Simulation summary

r2SCAN with semicore states run on amorphous Ga-Zn oxide (Ga:Zn = 5:1), O atom (bonded to 3 Ga at 1.87 to 1.94 Å), defect-free, quenched sample 4 (remark: such values missed their lab check; a learned potential made the glass) finished: C_Q (e²qQ/h) of ¹⁷O = 5.29 MHz
LAK on r2SCAN geometries run on amorphous oxide of Ga and Zn in the atomic ratio 2:1, O atom (bonded to 2 Ga and 1 Zn at 1.83 to 1.99 Å) (the higher in coupling of 2 such), quenched structure 4, no defects (remark: such values missed their lab check; a learned potential made the glass) finished: C_Q (e²qQ/h) of ¹⁷O = 5.22 MHz
DFT-r2SCAN run on amorphous oxide of In and Ga in the atomic ratio 1:5, O atom (bonded to 1 In and 2 Ga; 3.51 Å from the defect) at interstitial H (charge +1; as a hydroxyl; nearest metals Ga at 2.3 Å, Ga at 2.6 Å, Ga at 2.8 Å, Ga at 2.8 Å and Ga at 2.8 Å) (remark: such values missed their lab check; a learned potential made the glass) finished: C_Q (e²qQ/h) of ¹⁷O = 6.22 MHz, asymmetry parameter η of the electric field gradient tensor = 0.48
LAK on r2SCAN geometries run on amorphous In-Zn oxide (In:Zn = 2:1), O atom (bonded to 3 In and 1 Zn; 3.03 Å from the defect) at an O vacancy (charge +2; the missing O was bonded to 4 In; nearest metals In at 2.3 Å, In at 2.4 Å, In at 2.5 Å, In at 2.8 Å and Zn at 3.4 Å) (remark: such values missed their lab check; a learned potential made the glass) finished: C_Q (e²qQ/h) of ¹⁷O = -1.79 MHz
DFT-r2SCAN run on amorphous In-Ga-Zn oxide (In:Ga:Zn = 1:4:1), O atom (neighbours Ga at 1.87 Å (which has 4 O), Ga at 1.87 Å (4 O), Ga at 1.88 Å (5 O); 3.82 Å from the defect) at an O vacancy holding one H (charge +1; as H on metal; the missing O was bonded to 1 In and 2 Ga; nearest metals Ga at 2.0 Å, In at 2.1 Å, Ga at 2.2 Å, Ga at 3.1 Å and In at 3.6 Å) (remark: such values missed their lab check; a learned potential made the glass) finished: C_Q (e²qQ/h) of ¹⁷O = 6.15 MHz, asymmetry parameter η of the electric field gradient tensor = 0.23
HSE06 on r2SCAN geometries run on amorphous oxide of In and Zn in the atomic ratio 5:1, O atom (bonded to 3 In and 1 Zn; to 3 In without the defect; 3.83 Å from the defect) at interstitial H (charge -1; as a hydroxyl; nearest metals In at 2.6 Å, In at 3.0 Å, In at 3.0 Å, In at 3.3 Å and In at 3.3 Å) (remark: such values missed their lab check; a learned potential made the glass; the structure isn't a minimum in HSE06; it may ionize in a larger cell; metals trap two of the electrons, and in HSE06 such forms are almost never as stable as charge +1; includes a lasting rearrangement of the glass) finished: C_Q (e²qQ/h) of ¹⁷O = -2.45 MHz
HSE06 on r2SCAN geometries run on amorphous oxide of In and Ga in the atomic ratio 1:2, O atom (bonded to 3 Ga; 2.16 Å from the defect) at an O vacancy (charge +2; the missing O was bonded to 1 In and 2 Ga; nearest metals Ga at 1.7 Å, Ga at 2.0 Å, In at 2.5 Å, Ga at 3.0 Å and Ga at 3.0 Å) (remark: such values missed their lab check; a learned potential made the glass) finished: C_Q (e²qQ/h) of ¹⁷O = 5.69 MHz
LAK on r2SCAN geometries run on non-crystalline In–Ga–Zn oxide with [In]:[Ga]:[Zn] = 1:3:2, O atom (bonded to 1 In and 3 Ga; to 1 In and 2 Ga without the defect; 3.40 Å from the defect) at an O vacancy (charge 0; the missing O was bonded to 3 Ga; nearest metals Ga at 1.6 Å, Ga at 2.5 Å, Zn at 2.6 Å, Ga at 2.6 Å and Ga at 3.3 Å) (remark: such values missed their lab check; a learned potential made the glass) finished: C_Q (e²qQ/h) of ¹⁷O = 2.01 MHz
HSE06 on r2SCAN geometries run on non-crystalline In–Ga–Zn oxide with [In]:[Ga]:[Zn] = 2:1:3, O atom (bonded to 4 In; 2.71 Å from the defect) at an O vacancy holding one H (charge -1; as H on metal; the missing O was bonded to 2 In and 2 Zn; nearest metals In at 2.2 Å, In at 2.3 Å, Zn at 2.4 Å, Ga at 2.9 Å and Zn at 3.0 Å) (remark: such values missed their lab check; a learned potential made the glass; it may ionize in a larger cell; metals trap two of the electrons, and in HSE06 such forms are almost never as stable as charge +1; the sign means little, as η is near 1) finished: C_Q (e²qQ/h) of ¹⁷O = -2.40 MHz
r2SCAN with semicore states run on amorphous oxide of Ga and Zn in the atomic ratio 1:5, O atom (bonded to 4 Zn at 1.91 to 1.99 Å), quenched structure 5, no defects (remark: such values missed their lab check; a learned potential made the glass) finished: C_Q (e²qQ/h) of ¹⁷O = -2.54 MHz
DFT-r2SCAN run on a-In2O3, O atom (bonded to 4 In; 3.58 Å from the defect) at interstitial H (charge +1; as a hydroxyl; nearest metals In at 2.6 Å, In at 2.7 Å, In at 2.7 Å, In at 2.9 Å and In at 2.9 Å) (remark: such values missed their lab check; a learned potential made the glass) finished: C_Q (e²qQ/h) of ¹⁷O = 1.31 MHz, asymmetry parameter η of the electric field gradient tensor = 0.83
HSE06 on r2SCAN geometries run on amorphous In-Ga oxide (In:Ga = 2:1), O atom (bonded to 1 In and 2 Ga; 3.21 Å from the defect) at interstitial H (charge -1; as a hydroxyl; nearest metals In at 2.6 Å, In at 2.6 Å, In at 2.8 Å, In at 2.9 Å and In at 3.3 Å) (remark: such values missed their lab check; a learned potential made the glass; metals trap two of the electrons, and in HSE06 such forms are almost never as stable as charge +1) finished: C_Q (e²qQ/h) of ¹⁷O = 5.08 MHz